Calculated properties

Compound, Space group, Case, Method, Remark, Result
rhombohedral BTO, -, "Ge_O, on 1 of 21 sublattice sites", r2SCAN+D3(BJ), doubtful: it includes the strain energy of another functional's geometry, substitution energy 9.93 eV
(010)-oriented β-sodium gallate surface, -, thickness t = 3.6 Å, PBEsol, -, surface energy 1.11 J/m²
GdTaO4, P2/c, "(010) surface, 16.4 Å film", PBEsol, -, surface energy 0.73 J/m²
(100)-oriented Pb4SnS5 surface, I4/m, thickness t = 18.6 Å, HISS+SOC, "doubtful: the cells may differ in a second way, such as a distortion that only some of them made, so their differences needn't come from the stated change", computed smallest direct gap 1.397 eV
(001)-oriented V2Al3 surface, P4_132, thickness t = 8.3 Å, PBEsol, -, surface energy 1.84 J/m²
Ta3Nb4CN6, P3m1, "As_N (site 1 of 6), with 4.17% arsenic", HSE06, -, density of states within about 0.4 eV of the Fermi level 0.183 states/eV per atom
Fe2ZnAl, I4/mmm, "Fe_Al^{0}, relative to the pure elements, supercell of 36 atoms", r2SCAN, -, defect formation energy 0.48 eV
RaGa2SiSe6, P1, "H_i^{0}, relative to the pure elements, supercell of 30 atoms", PBEsol, -, defect formation energy 1.96 eV
Ga4NP2Sb, Pmm2, "Te_Sb, on 1 of 4 sublattice sites", LDA, doubtful: it includes the strain energy of another functional's geometry, substitution energy -0.33 eV
MgBeSe2, Cm, "V_Se^{0} (next to 1 Be), relative to the pure elements, supercell of 48 atoms", PET-OMat-S (machine-learned potential), -, defect formation energy 3.65 eV
YbTl3, Pm-3m, -, r2SCAN+rVV10, -, density of states within about 0.2 eV of the Fermi level 0.492 states/eV per atom; mean Fermi velocity 9.911 10⁵ m/s
Zr6InAl, Pm-3, "Ge_Al, on 1 of 4 sublattice sites", r2SCAN+D3(BJ)-ATM+SOC, -, substitution energy -0.47 eV
(100)-oriented BaMgBiH surface, P4/nmm, thickness t = 9.4 Å, r2SCAN, -, ionization potential 3.42 eV
ZrNbMo, Imma, "W_Mo, with 12.5% tungsten", r2SCAN+SOC, -, density of states within about 0.4 eV of the Fermi level 1.059 states/eV per atom
W3GaAl3Ge2, C2, -, r2SCAN, -, lattice constant a 4.829 Å; lattice constant b 8.358 Å; lattice constant c 6.672 Å; density 10.45 g/cm³; mean distance to the nearest neighbour 2.603 Å; β of the conventional cell 90.37 °
PdAg2, I4/mmm, -, r2SCAN, -, volume 16.4 Å³ per atom